Computed values

Task: estimate the r2SCAN+rVV10 result for a gain peak (mostly the torsion of OH bonded to Si) in the infrared difference spectrum (after less before, reacting groups only, field normal to the surface, 20 cm-1 line width) of the step O-SiMe3* + AlMe2(OiPr) → O-AlMe(OiPr)* + SiMe4 (earlier: SiMe3(NMe2) binds at O-H and loses NMe2 as HNMe2) on α-cristobalite SiO₂(101) with a single-silanol density of 4.9 nm⁻² (computational cell 1.6 nm² in area) (remark: such values missed their lab check in r2SCAN+rVV10; the product may have lower forms).
Answer: harmonic vibrational frequency 1044 cm^-1